When CuTiO<sub>2</sub>(SeO<sub>3</sub>) (P2<sub>1</sub>/c) is calculated with r²SCAN+rVV10, the enthalpy of formation is -1.75 eV per atom. We ran r2SCAN on Li<sub>3</sub>TiN<sub>2</sub> (Ia-3) and found that its modulus of rigidity (G) is 73 GPa and its Young's modulus (Y) is 180 GPa. We ran r²SCAN+rVV10 on AuTiSe<sub>4</sub> (C2/m) (without spin polarization) and found that its calculated electronic band gap is 0.47 eV. When RbNaO (P4/nmm) is calculated with r2SCAN, the enthalpy of formation is -1.21 eV per atom.